{"formula": "NiSi2(111)/TiN(111) coincidence interface with Si and N terminations respectively, As on a Si site", "case": "on the most loosely packed Si site, 0.88 nm²/solute, 7:12 matched surface cells, rotated 10.9°, TiN strained by -2.8%/-2.8%", "xc": "DFT-r2SCAN", "remark": "not checked against measurements; an idealized interface, with no sites tried inside the TiN", "solute segregation energy, referenced to a substitutional site in bulk NiSi2 (negative values favour segregation) [eV]": -0.45}